First-principles data

Sr3Ge2As4 (C2/c) by r²SCAN => density 4.66 g/cm^3, energy relative to the most stable decomposition products 9 meV atom⁻¹, cohesive energy of the solid 3.69 eV atom⁻¹
BaZn3ScGaO7 (P63mc) by HSE06 => computed bandgap 4.15 eV
Ba8Bi16O47S (Cm) by HSEsol => average volume per atom 17.0 Å³ per atom
fluorite-type strontium chloride (Fm-3m) by r²SCAN+rVV10 => density 3.14 g/cm^3, cohesive energy of the solid 4.45 eV atom⁻¹ [experiment: density = 3.052 g/cm³ (fluorite, 300 K, X-ray), cohesive energy = 295.2 kcal/mol]
Ba2ErBiO6 (C2/m), Cd_Er center by r²SCAN, against HSE06's band edges (remark: 4f levels left out) => donor CTL below the CB minimum 2.95 eV, EA − EV 0.71 eV, deepest defect level measured from the nearest band edge 0.71 eV
PrBi7Zr6O24 (P1) by r²SCAN => E_form -2.58 eV atom⁻¹
Y2Ni5Cu5 (Pmmm) by r²SCAN => E_form -0.25 eV atom⁻¹
Pt2Cd (I41/amd) by r²SCAN => density 17.00 g/cm^3, energy relative to the most stable decomposition products -1 meV atom⁻¹, cohesive energy of the solid 4.44 eV atom⁻¹, density of states at the Fermi energy 0.42 per eV per atom
(110)-oriented YRe2SiC surface (Cmcm) by RPA, on RPBE's structures => CO adsorption energy (RPA) -2.59 eV
CoF2 (P42/mnm) by r²SCAN => density 4.65 g/cm^3, cohesive energy of the solid 4.41 eV atom⁻¹ [experiment: density = 4.46 g/cm³ (298 K), cohesive energy = 4.37 eV per atom (heats of formation)]
hexagonal SrNiO3 (P63/mmc) by r²SCAN+U+rVV10 => average volume per atom 11.7 Å³ per atom
RhAsTe (P213) by r²SCAN+rVV10 => average volume per atom 19.7 Å³ per atom